First-principles data

Task: estimate the r2SCAN result for orthorhombic La$_{2}$Ni$_{2}$Au [Cmmm].
Answer: average volume per atom 21.4 Å3/atom

Q: What does r2SCAN+U give for orthorhombic MnF$_{3}$ [Pbam]?
A: The width of the fully spin-polarized energy window below the VBM is 2.34 eV and the E$_{CBM}$(opposite spin) − E$_{CBM}$ is 3.17 eV.

Task: estimate the r2SCAN+rVV10 result for monoclinic ordered RbI$_{0.6}$Br$_{0.4}$ [C2/m].
Answer: ⟨q$_{Bader}$⟩(Rb) 0.83 e, ⟨q$_{Bader}$⟩(I) -0.82 e and ⟨q$_{Bader}$⟩(Br) -0.85 e

Task: estimate the r2SCAN+rVV10 result for Ba2CuAs2 [C2/m].
Answer: shortest Cu–As bond length 2.41 Å, shortest Ba–As bond length 3.30 Å and Ba–Ba nearest-neighbor distance 3.37 Å